Computed values

Formula, Space group, Functional, Formation energy per atom [eV per atom]
ordered Zr3In0.5Al0.5, "P4/mmm, #123", DFT-r2SCAN, -0.30
CsMo(SO4)2, "P-3, #147", r²SCAN+U, -1.87
Mg3Pd2Al9, "Immm, #71", DFT-r2SCAN, -0.25
YCo2Cu, "R3m, #160", DFT-r2SCAN, -0.08
Li5Mn3Cr2O10, "P-1, #2", r²SCAN+U, -2.23
LaAg2, "Cmcm, #63", DFT-r2SCAN, -0.23
RaPb3Se4, Cmmm, r²SCAN+rVV10, -1.03
alluaudite-type Na3In2(PO4)3, -, DFT-r2SCAN, -2.36
La4AuPTe2, P2/m, r²SCAN+rVV10, -1.57
SrWF6, "R-3, #148", r²SCAN+U, -3.28
Bi2InS4F, "C2/m, #12", DFT-r2SCAN, -0.84
Na3Mn2TiSe6, C2/m, DFT-r2SCAN, -1.17